Calculations on a Ta-for-Zr substitution complexed with a Cl-for-O substitution in monoclinic ZrO2 (charge 0, spin 1, on the O site with 3 Zr at a mean 2.09 Å, about C1 symmetry, nucleus: Zr with 6 O at 2.03 to 2.26 Å and 1 Cl at 2.61 Å, 3.63 Å from the atom with the most spin) with DD-PBE0 on HSE06 geometries (remark: not checked against measurements; the sign means little, as η is near 1) yield a quadrupole coupling eQVzz/h of ⁹¹Zr of -36.3 MHz.
Calculations on Y on Zr's site next to a vacancy of O in HfZrO4 [Pc] (polar orthorhombic phase, Hf and Zr in alternate (001) planes, charge +2, spin 1/2, on the O site with 1 Hf and 2 Zr at a mean 2.11 Å, about C1 symmetry, nucleus: Zr with 7 O at 2.02 to 2.27 Å, 3.07 Å from the atom with the most spin) with DD-PBE0 on HSE06 geometries yield a quadrupole coupling eQVzz/h of ⁹¹Zr of -21.7 MHz and a net spin on the atom (in its Voronoi cell) of -0.007 electrons.
With PBEsol on HSE06 geometries, we obtain for the Cu interstitial complexed with a Zr-for-Hf substitution in m-HfO2 (charge 0, spin 1/2, about C1 symmetry, nucleus: Zr with 7 O at 2.10 to 2.32 Å and 1 Cu at 2.55 Å, part of the defect and with the most spin) (remark: not checked against measurements; this charge is never the stable one) a quadrupole coupling eQVzz/h of ⁹¹Zr of 15.4 MHz.
With DD-PBE0 on HSE06 geometries, we obtain for an Al-for-Si substitution complexed with an Al-for-Si substitution in zircon-type ZrSiO4 (charge -1, spin 1/2, about Cs symmetry, nucleus: Zr with 8 O at 2.11 to 2.34 Å, 2.34 Å from the atom with the most spin) (remark: this charge is never the stable one) a quadrupole coupling eQVzz/h of ⁹¹Zr of -21.6 MHz and a net spin on the atom (in its Voronoi cell) of -0.010 electrons.
With r2SCAN on HSE06 geometries, we obtain for a Zr-for-Al substitution complexed with a Zn-for-Al substitution in α-Al2O3 (charge -1, spin 1/2, about C1 symmetry, nucleus: Zr with 6 O at 1.96 to 2.23 Å, part of the defect and with the most spin) (remark: not checked against measurements) a quadrupole coupling eQVzz/h of ⁹¹Zr of -39.3 MHz.